Within PBEsol, a neutral Sc monovacancy in cubic MgSc₃O in Pm3̄m, no. 221 (40-atom supercell, referenced to the pure elements) is found to have an E_form of 1.91 eV. Within PET-OMat-S (machine-learned potential), a neutral Ga-on-La antisite in LaAu2GaSi in P4/nmm (40-atom cell, from the pure elements) is found to have an E_form of 3.78 eV. Bi on the Sn site in rhombohedral thallium tin trichloride (TlSnCl₃) in R3c, no. 161 (1 in every 6 substituted) was studied in HSE06 (remark: doubtful), where its total spin magnetic moment of the cell equals 1 Bohr magnetons. Within MACE-MPA-0 (machine-learned potential), tetragonal ZnHfN₂ in I4̄2d, no. 122 is found to have a shear modulus (VRH average) of 38.00 GPa, a Hill-averaged Young's modulus of 101.9 GPa, an elastic stiffness coefficient c11 of 117.4 GPa, an elastic stiffness coefficient c12 of 87.95 GPa, an elastic stiffness coefficient c13 of 93.22 GPa and an elastic stiffness coefficient c33 of 212.5 GPa. Hf substituting for W in WRu2 in C2/c (1 in 16) was studied in r2SCAN, where its mean density of states in a window of roughly ±0.4 eV centred on EF equals 0.754 states/eV per atom. The (110) surface of cubic ZrPtZnIn in F4̄3m, no. 216 (4.6 Å thin film) was studied in PBEsol, where its mean density of states in a window of roughly ±0.2 eV centred on EF equals 0.966 states/eV per atom. MgCoAs in Pnma was studied in r2SCAN, where its mean density of states in a window of roughly ±0.4 eV centred on EF equals 0.581 states/eV per atom. Within HISS, the (110) surface of tetragonal Ir₂ZnGa in P4/mmm, no. 123 (12.7 Å thin film) is found to have an E_vac − EF of 5.03 eV. A neutral As-on-Ga antisite (site 2 of 3) in In3Ga3N4As2 in P3m1 (36-atom cell) was studied in HSE06, where its mean density of states in a window of roughly ±0.4 eV centred on EF equals 0.094 states/eV per atom. Neutral antisite Ge on the Pd sublattice (site 3 of 3) in tetragonal Sr₂Pd₄CuGe₃ in P4̄m2, no. 115 (30-atom supercell, referenced to the pure elements) was studied in PET-OMAD-S (machine-learned potential), where its E_form equals 0.34 eV. Within HSE06, the (100) surface of φ-AgIn2 in I4/mcm (13.6 Å film) is found to have an E_vac − EF of 4.01 eV. Within PBEsol, the (101) surface of tetragonal Ru₂CoCuAl₂ in P4/mmm, no. 123 (8.3 Å thin film) is found to have a mean density of states in a window of roughly ±0.2 eV centred on EF of 1.075 states/eV per atom. A neutral Ca monovacancy (5-fold site) in rhombohedral Ca₄ZnSn₂ in R3̄m, no. 166 (28-atom supercell) was studied in HSE06, where its calculated energy gap between occupied and unoccupied states equals 0.000 eV. Within HSE06, As on the Bi site (next to 8 Bi and 4 Ca) in tetragonal CaLaBi₆ in P4/mmm, no. 123 (1 in every 24 substituted) is found to have a mean density of states in a window of roughly ±0.4 eV centred on EF of 0.465 states/eV per atom. monoclinic Na₂H₂Cl₃F in Pm, no. 6 was studied in HSE06, where its ΔH_mix relative to NaHF₂ (Pnnm) and NaHCl₂ (Pnnm) equals 14.77 meV per atom. The (110) surface of tetragonal Ru₄Pt₃ in I4/mmm, no. 139 (3.8 Å thin film) was studied in PBEsol, where its mean density of states in a window of roughly ±0.2 eV centred on EF equals 1.526 states/eV per atom. In substituting for Sn (site 5 of 5) in Sn5S9Se in P3m1 (1 in 15) was studied in r2SCAN+D3(BJ), where its calculated largest energy gap near the Fermi level equals 1.205 eV and its calculated energy gap between occupied and unoccupied states equals 0.000 eV. Within OFR2, a substitutional Al impurity in alpha-tin (3.12% Al substitution) (remark: doubtful) is found to have a mean density of states in a window of roughly ±0.4 eV centred on EF of 0.160 states/eV per atom. Si2C in Cm was studied in vdW-DF3-opt1, where its mean density of states in a window of roughly ±0.4 eV centred on EF equals 0.116 states/eV per atom. Li on the Cd site (site 2 of 4) in monoclinic MgCd₄S₂Se₃ in Cm, no. 8 (1 in every 12 substituted) was studied in optB88-vdW (remark: doubtful: it includes the strain energy of another functional's geometry), where its energy of substitution equals -0.13 eV. Within PBEsol, a neutral Zn monovacancy in rhombohedral Cs₂K₂ZnSb₂ in R3̄m, no. 166 (28-atom supercell, referenced to the pure elements) is found to have an E_form of 0.94 eV. A neutral S monovacancy (next to 2 Cr and 1 Ta) in monoclinic Ta₂CrS₆ in C2/m, no. 12 (36-atom supercell) was studied in rVV10, where its mean density of states in a window of roughly ±0.4 eV centred on EF equals 0.311 states/eV per atom, its spin polarization near the Fermi level equals -23.22 %, its total spin magnetic moment of the cell equals 10.32 Bohr magnetons and its maximum local spin moment equals 2.781 Bohr magnetons. Within HSE06, Y on the W site in WC-type tungsten mononitride (1 in every 18 substituted) (remark: doubtful: the cells may differ in a second way, such as a distortion that only some of them made, so their differences needn't come from the stated change) is found to have a mean density of states in a window of roughly ±0.4 eV centred on EF of 0.311 states/eV per atom. Within HSE06, the (100) surface of Al5PAsSb3 in Imm2 (8.4 Å film) is found to have a calculated smallest direct gap of 1.445 eV. Within GAM, Al substituting for In (site 1 of 2) in Ag2In in P-62m (1 in 9) (remark: doubtful: it includes the strain energy of another functional's geometry) is found to have an energy of substitution of 0.21 eV. Within r2SCAN, a neutral native O interstitial in orthorhombic SrPb₃Ti₄O₁₂ in Amm2, no. 38 (40-atom supercell) is found to have a calculated largest energy gap near the Fermi level of 2.225 eV and a calculated energy gap between occupied and unoccupied states of 2.225 eV. Within HSE03+SOC, the (010) surface of Cs2PbZn2S4 in C2/m (6.1 Å film) (remark: doubtful: it includes the strain energy of another functional's geometry) is found to have a specific surface energy of 0.36 J/m2. Ni on the Cr site (site 2 of 3) in orthorhombic Cr₅B₆ in Cmmm, no. 65 (1 in every 20 substituted) was studied in r2SCAN (remark: doubtful: it includes the strain energy of another functional's geometry), where its energy of substitution equals 0.67 eV. Within HSE06, a neutral Al interstitial in V4AlSe8 in F-43m (26-atom cell, from the pure elements) (remark: doubtful: it includes the strain energy of another functional's geometry) is found to have an E_form of -1.78 eV. Within MACE-MPA-0 (machine-learned potential), K2YO6I in Fm-3m is found to have a shear modulus (VRH average) of 67.18 GPa, a Hill-averaged Young's modulus of 167.5 GPa, an elastic stiffness coefficient c11 of 226.8 GPa, an elastic stiffness coefficient c12 of 51.69 GPa, an elastic stiffness coefficient c44 of 56.23 GPa and a VRH Poisson's ratio of 0.246. Within BLYP, tetragonal Ag₃Te₂ in P4̄2₁m, no. 113 (remark: doubtful: it includes the strain energy of another functional's geometry) is found to have a heat of formation of 0.04 eV per atom. Within PBEsol, a neutral Hf monovacancy in trigonal Hf₃CrAl₃Ge₂ in P31m, no. 157 (27-atom supercell) is found to have a mean density of states in a window of roughly ±0.4 eV centred on EF of 0.498 states/eV per atom, a spin polarization near the Fermi level of -22.64 %, a total spin magnetic moment of the cell of 3.116 Bohr magnetons and a maximum local spin moment of 1.765 Bohr magnetons.